Calculated properties

LAK predicts that CsLiTeBr₆ in #149 has an electron effective mass m* of 1.74 m_e.

r²SCAN gives CsKNa₂Te₂ in #99 an electron effective mass m* of 0.26 m_e.

r²SCAN gives Hg₂MoWO₈ in #5 an electron effective mass m* of 0.81 m_e.

WC predicts that Cs₆Au₂I₃Br in #5 has an electron effective mass m* of 0.61 m_e.